crystal  case  method  remark  result
Si₂₇C₁₈O₄₅H₅₄ model of porous organosilicate glass (SiCOH) with two methyls for every three silicon atoms  reaction Si-O + H2 → Si-H + H-O of one molecule with one Si-O bond, min. found across such bonds  r2SCAN+rVV10  this method missed its lab check on reaction energies; the glass is a bond-switching model  energy of the product minus that of the free molecule plus the empty glass 0.95 eV
F-atom loss on electron ionization of gaseous CF₃CHFCF₃ (products: CF₃CHFCF₂⁺ + F + 2 e⁻)  parent molecule: 1,1,1,2,3,3,3-heptafluoropropane  B2GP-PLYP-D3(BJ)//ωB97X-D3(BJ)  this method's mean absolute error is over its lab check's limit  0 K thermochemical limit for the reaction 13.93 eV